Simulation summary

O at the (10-12)[1-210] symmetric tilt grain boundary in hcp Ru, 1.46 solute atoms per nm² | r2SCAN (remark: this method missed its lab check) | ΔE<sub>seg</sub> of the lowest-energy segregation site vs. the most stable bulk Ru site (negative = favourable) -1.27 eV